[r2SCAN shifted to the HSE06 gap] MgPt(BO3)2 in R-3: n(0) = 2.04, electronic contribution to the dielectric constant = 4.18, n(589 nm) = 2.10, static electronic birefringence = 0.181, birefringence at 589 nm = 0.205, Abbe number (νd) = 25
[r2SCAN+U shifted to the HSE06 gap] MgNi3(P2O7)2 in P21/c: n(0) = 1.72, electronic contribution to the dielectric constant = 2.94, n(589 nm) = 1.73, static electronic birefringence = 0.010, birefringence at 589 nm = 0.012, Abbe number (νd) = 64
[r2SCAN shifted to the HSE06 gap] Pm2TbYN4 in P2/m: n(0) = 3.33, electronic contribution to the dielectric constant = 11.1, n(589 nm) = 2.80, static electronic birefringence = 0.026, birefringence at 589 nm = 0.017, absorption threshold for vertical transitions at α = 1 μm⁻¹ = 0.93 eV
[r2SCAN+rVV10 shifted to the HSE06 gap] rubidium cerium uranium selenide Rb2Ce2USe6 in C2/m: n(0) = 2.07, electronic contribution to the dielectric constant = 4.27, n(589 nm) = 2.15, static electronic birefringence = 0.172, birefringence at 589 nm = 0.230, absorption threshold for vertical transitions at α = 1 μm⁻¹ = 2.65 eV
[r2SCAN shifted to the HSE06 gap] Cs2CePd3F12 in R-3m: n(0) = 1.68, electronic contribution to the dielectric constant = 2.84, n(589 nm) = 1.74, static electronic birefringence = 0.182, birefringence at 589 nm = 0.231, Abbe number (νd) = 14
[r2SCAN shifted to the HSE06 gap] AcAlSeO6 in P312: n(0) = 1.85, electronic contribution to the dielectric constant = 3.41, n(589 nm) = 1.87, static electronic birefringence = 0.007, birefringence at 589 nm = 0.006, Abbe number (νd) = 49
[r2SCAN+rVV10 shifted to the HSE06 gap] BaZrSe2S in P4/mmm: n(0) = 3.06, electronic contribution to the dielectric constant = 9.38, n(589 nm) = 3.37, static electronic birefringence = 0.004, birefringence at 589 nm = 0.179, absorption threshold for vertical transitions at α = 1 μm⁻¹ = 1.30 eV
[r2SCAN shifted to the HSE06 gap] ordered Ba0.5Sr0.5HCl in P4mm: n(0) = 1.82, electronic contribution to the dielectric constant = 3.32, n(589 nm) = 1.86, static electronic birefringence = 0.000, birefringence at 589 nm = 0.002, Abbe number (νd) = 34
[r2SCAN shifted to the HSE06 gap] ordered Cs1.5Na0.5MgPb in Pm: n(0) = 3.56, electronic contribution to the dielectric constant = 12.6, n(589 nm) = 2.87, static electronic birefringence = 0.694, birefringence at 589 nm = 0.356, absorption threshold for vertical transitions at α = 1 μm⁻¹ = 0.66 eV
[r2SCAN shifted to the HSE06 gap] silver phosphate (Ag3PO4) in Pmn21: n(0) = 1.93, electronic contribution to the dielectric constant = 3.73, n(589 nm) = 2.01, static electronic birefringence = 0.037, birefringence at 589 nm = 0.062, absorption threshold for vertical transitions at α = 1 μm⁻¹ = 2.58 eV [experiment: Ag3PO4 (cubic, H2_1 type): refractive index = 1.975 (at 589 nm)]
[r2SCAN shifted to the HSE06 gap] silver beryllium fluoride Ag2Be2F7 in C2/m: n(0) = 2.64, electronic contribution to the dielectric constant = 6.95, static electronic birefringence = 2.366, birefringence at 589 nm = 1.282, absorption threshold for vertical transitions at α = 1 μm⁻¹ = 0.74 eV, theoretical offset of the absorption onset above the band gap = 0.01 eV
[r2SCAN+rVV10 shifted to the HSE06 gap] AgCuCdSiTe4 in I-4: n(0) = 3.06, electronic contribution to the dielectric constant = 9.36, n(589 nm) = 3.68, static electronic birefringence = 0.069, birefringence at 589 nm = 0.136, absorption threshold for vertical transitions at α = 1 μm⁻¹ = 1.22 eV
[r2SCAN+U shifted to the HSE06 gap] francium tungsten fluoride Fr2WF7 in C2/c: n(0) = 1.62, electronic contribution to the dielectric constant = 2.61, n(589 nm) = 1.64, static electronic birefringence = 0.030, birefringence at 589 nm = 0.031, absorption threshold for vertical transitions at α = 1 μm⁻¹ = 5.61 eV
[r2SCAN shifted to the HSE06 gap] orthorhombic silver thiocyanate in Pnnm: n(0) = 1.98, electronic contribution to the dielectric constant = 3.92, n(589 nm) = 2.05, static electronic birefringence = 0.344, birefringence at 589 nm = 0.380, Abbe number (νd) = 20
[r2SCAN shifted to the HSE06 gap] strontium dialuminate (SrAl4O7) in Pmn21: n(0) = 1.61, electronic contribution to the dielectric constant = 2.58, n(589 nm) = 1.62, static electronic birefringence = 0.006, birefringence at 589 nm = 0.006, Abbe number (νd) = 60 [experiment: SrAl4O7 (C2/c): refractive index = 1.614 (at 589 nm, least principal value)]
[r2SCAN shifted to the HSE06 gap] InClF2 in P42/mnm: n(0) = 1.66, electronic contribution to the dielectric constant = 2.76, n(589 nm) = 1.68, static electronic birefringence = 0.058, birefringence at 589 nm = 0.062, Abbe number (νd) = 44
[r2SCAN shifted to the HSE06 gap] ordered K0.5Na0.5PbF3 in P21/c: n(0) = 1.65, electronic contribution to the dielectric constant = 2.73, n(589 nm) = 1.68, static electronic birefringence = 0.025, birefringence at 589 nm = 0.027, Abbe number (νd) = 34
[r2SCAN shifted to the HSE06 gap] Sr3Ta4O12F2 in R-3m: n(0) = 1.97, electronic contribution to the dielectric constant = 3.87, n(589 nm) = 2.01, static electronic birefringence = 0.057, birefringence at 589 nm = 0.066, Abbe number (νd) = 30
[r2SCAN shifted to the HSE06 gap] Ag7S2BrCl2 in Imm2: n(0) = 2.30, electronic contribution to the dielectric constant = 5.28, n(589 nm) = 2.46, static electronic birefringence = 0.084, birefringence at 589 nm = 0.086, absorption threshold for vertical transitions at α = 1 μm⁻¹ = 2.47 eV
[r2SCAN+U shifted to the HSE06 gap] MoP2O7 in C2: n(0) = 1.86, electronic contribution to the dielectric constant = 3.47, n(589 nm) = 2.04, static electronic birefringence = 0.056, birefringence at 589 nm = 0.169, absorption threshold for vertical transitions at α = 1 μm⁻¹ = 2.07 eV
[r2SCAN+rVV10 shifted to the HSE06 gap] RbK2TlBr6 in R3: n(0) = 1.78, electronic contribution to the dielectric constant = 3.18, n(589 nm) = 1.87, static electronic birefringence = 0.000, birefringence at 589 nm = 0.008, Abbe number (νd) = 9.8
[r2SCAN+rVV10 shifted to the HSE06 gap] Al(OH)2Br·2H2O in C2/c: n(0) = 1.57, electronic contribution to the dielectric constant = 2.46, n(589 nm) = 1.58, static electronic birefringence = 0.048, birefringence at 589 nm = 0.050, Abbe number (νd) = 52
[r2SCAN+rVV10 shifted to the HSE06 gap] In3AsSe3 in Cm: n(0) = 2.78, electronic contribution to the dielectric constant = 7.72, n(589 nm) = 3.08, static electronic birefringence = 0.029, birefringence at 589 nm = 0.180, absorption threshold for vertical transitions at α = 1 μm⁻¹ = 1.15 eV
[r2SCAN+rVV10 shifted to the HSE06 gap] C15H10O2 in P-1: n(0) = 1.91, electronic contribution to the dielectric constant = 3.66, n(589 nm) = 2.02, static electronic birefringence = 0.592, birefringence at 589 nm = 0.750, Abbe number (νd) = 9.9
[r2SCAN shifted to the HSE06 gap] Ta2O3(SeO3)2 in P21/c: n(0) = 1.99, electronic contribution to the dielectric constant = 3.96, n(589 nm) = 2.04, static electronic birefringence = 0.036, birefringence at 589 nm = 0.038, Abbe number (νd) = 27
[r2SCAN shifted to the HSE06 gap] ordered Mg0.2Cd0.8O in I4/m: n(0) = 2.16, electronic contribution to the dielectric constant = 4.66, n(589 nm) = 2.28, static electronic birefringence = 0.020, birefringence at 589 nm = 0.022, absorption threshold for vertical transitions at α = 1 μm⁻¹ = 2.72 eV
[r2SCAN+rVV10 shifted to the HSE06 gap] Os2OCl8 in C2/m: n(0) = 2.43, electronic contribution to the dielectric constant = 5.92, n(589 nm) = 3.13, static electronic birefringence = 0.319, birefringence at 589 nm = 1.071, absorption threshold for vertical transitions at α = 1 μm⁻¹ = 1.82 eV
[r2SCAN shifted to the HSE06 gap] ordered Mg0.5Cd0.5S in P4/mmm: n(0) = 2.47, electronic contribution to the dielectric constant = 6.11, n(589 nm) = 2.61, static electronic birefringence = 0.003, birefringence at 589 nm = 0.006, absorption threshold for vertical transitions at α = 1 μm⁻¹ = 2.57 eV
[r2SCAN shifted to the HSE06 gap] fluor-topaz (Al2SiO4F2): n(0) = 1.58, electronic contribution to the dielectric constant = 2.49, n(589 nm) = 1.59, static electronic birefringence = 0.014, birefringence at 589 nm = 0.014, Abbe number (νd) = 110 [experiment: refractive index = 1.62 (topaz, single crystal, at 589 nm), size of the birefringence = 0.008 (topaz, at 589 nm)]
[r2SCAN+rVV10 shifted to the HSE06 gap] KAuBrCl2 in C2/m: n(0) = 2.26, electronic contribution to the dielectric constant = 5.10, n(589 nm) = 2.95, static electronic birefringence = 0.591, birefringence at 589 nm = 2.218, absorption threshold for vertical transitions at α = 1 μm⁻¹ = 1.64 eV
[r2SCAN shifted to the HSE06 gap] KVO3 in P21/m: n(0) = 1.78, electronic contribution to the dielectric constant = 3.16, n(589 nm) = 1.83, static electronic birefringence = 0.190, birefringence at 589 nm = 0.221, Abbe number (νd) = 22 [experiment: KVO3 (Pbcm): refractive index = 1.901 (at 589 nm, greatest principal value), size of the birefringence = 0.142]
[r2SCAN+rVV10 shifted to the HSE06 gap] barium indium thorium chloride BaIn2ThCl8 in Pmmm: n(0) = 1.94, electronic contribution to the dielectric constant = 3.76, n(589 nm) = 2.00, static electronic birefringence = 0.055, birefringence at 589 nm = 0.069, Abbe number (νd) = 19